According to r2SCAN with the coupling to phonons, Zr2TiMoGa2 (Immm) has a Sommerfeld constant γ from r2SCAN of 14.84 mJ/(mol K²).

At the linear response in PBEsol level, As1 Hf1 (Fm-3m, no. 225) shows an electron-phonon coupling constant λ of 0.94.